Computed values

We ran PET-OMAD-S (machine-learned potential) on ZrSiC2 [P3m1] and found that its lowest optical phonon at the zone centre (negative if imaginary) is 49.38 cm⁻¹.

When HfWS4 [Pc] is calculated with PET-MAD-S 1.6 (machine-learned potential), the lowest optical phonon at the zone centre (negative if imaginary) is 68.35 cm⁻¹.

We ran MACE-MPA-0 (machine-learned potential) on LiOsGe2O6 [Fm-3m] and found that its lowest optical phonon at the zone centre (negative if imaginary) is -261.0 cm⁻¹.

When GeSb2S4 [R3m] is calculated with rVV10, the lowest optical phonon at the zone centre (negative if imaginary) is 40.51 cm⁻¹.

When antifluorite Na2O is calculated with DFT (LDA), the lowest optical phonon at the zone centre (negative if imaginary) is 252.5 cm⁻¹, the mean electronic relative permittivity is 3.131, the long-wavelength refractive index (mean over directions) is 1.769 and the birefringence (extraordinary less ordinary index) is 0.000.

We ran PET-OMAD-S (machine-learned potential) on Pb3SSeTe [Cm] and found that its lowest optical phonon at the zone centre (negative if imaginary) is 20.56 cm⁻¹.

We ran SevenNet-l3i5 (machine-learned potential) on HfSiN2O [Cc] and found that its lowest optical phonon at the zone centre (negative if imaginary) is 109.5 cm⁻¹.

We ran MACE-MPA-0 (machine-learned potential) on CrMoC2 [P4/mmm] and found that its lowest optical phonon at the zone centre (negative if imaginary) is -280.4 cm⁻¹.

We ran MACE-MPA-0 (machine-learned potential) on TlCaCl3 [Pm-3m] (on the lattice of CsCaCl3) and found that its lowest optical phonon at the zone centre (negative if imaginary) is -41.44 cm⁻¹.

When Ga7BP8 [Pm] (using the Ga7BAs8 cell parameters) is calculated with PET-OMAD-S (machine-learned potential), the lowest optical phonon at the zone centre (negative if imaginary) is 87.16 cm⁻¹.

We ran MACE-MPA-0 (machine-learned potential) on TiCo6Ge3Si3 [P3m1] and found that its lowest optical phonon at the zone centre (negative if imaginary) is -69.32 cm⁻¹.

When TiNbAl4 [P2] is calculated with PET-MAD-S 1.6 (machine-learned potential), the lowest optical phonon at the zone centre (negative if imaginary) is -100.2 cm⁻¹.

When WMoSe3Te [P3m1] (-2.25% uniaxial deformation along [1-100]) is calculated with DFT (LDA), the lowest optical phonon at the zone centre (negative if imaginary) is 30.68 cm⁻¹.

We ran MACE-MPA-0 (machine-learned potential) on CuAl4 [Ccce] and found that its lowest optical phonon at the zone centre (negative if imaginary) is 60.10 cm⁻¹.

We ran MACE-MPA-0 (machine-learned potential) on a free-standing 2D crystal of H2MnO2 (both in-plane lattice constants changed by -1%) and found that its lowest optical phonon at the zone centre (negative if imaginary) is 227.9 cm⁻¹.

When AgAl3 [P4/mmm] is calculated with DFT (r2SCAN), the lowest optical phonon at the zone centre (negative if imaginary) is 76.77 cm⁻¹.

We ran PET-MAD-S 1.6 (machine-learned potential) on a free-standing 2D crystal of TaS2 (both in-plane lattice constants changed by -0.75%) and found that its lowest optical phonon at the zone centre (negative if imaginary) is 199.3 cm⁻¹.

We ran DFT-PBE on GaSb-I (+3% uniaxial deformation along [110]) and found that its lowest optical phonon at the zone centre (negative if imaginary) is 201.5 cm⁻¹.

We ran SevenNet-0 (machine-learned potential) on LiScO2 [Pnma] and found that its lowest optical phonon at the zone centre (negative if imaginary) is 101.1 cm⁻¹.

We ran SevenNet-0 (machine-learned potential) on Pb2ZrSnO6 [I4mm] and found that its lowest optical phonon at the zone centre (negative if imaginary) is -72.51 cm⁻¹.

When Ba2AlNbO6 [Fm-3m] is calculated with DFT-PBEsol, the lowest optical phonon at the zone centre (negative if imaginary) is 137.8 cm⁻¹, the mean electronic relative permittivity is 4.942, the long-wavelength refractive index (mean over directions) is 2.223 and the birefringence (extraordinary less ordinary index) is 0.000.

We ran PET-OMAD-S (machine-learned potential) on Zn4SSe2Te [Amm2] and found that its lowest optical phonon at the zone centre (negative if imaginary) is 42.71 cm⁻¹.

When Pb2InVO6 [P4/mmm] is calculated with PET-OMAD-S (machine-learned potential), the lowest optical phonon at the zone centre (negative if imaginary) is -406.6 cm⁻¹.

As measured, unstrained CsO4Cl (Pnma) has a refractive index of 1.479 (at 589 nm). We ran DFT-PBE on cubic CsO4Cl [F-43m] (-0.5% uniaxial strain along [110]) and found that its lowest optical phonon at the zone centre (negative if imaginary) is 15.53 cm⁻¹, its mean electronic relative permittivity is 2.092 and its long-wavelength refractive index (mean over directions) is 1.446.